Calculated properties

According to r2SCAN, an ordered alloy formed by replacing 1 out of every 8 Ti atoms with Si in titanium(III) nitride (TiN) [Fm-3m, cubic] (neutral Ti7SiN8 cell of symmetry Fm-3m) (remark: good to about 1 Å³) has a volume change per Si atom (from the pure host) of -3.2 Å³.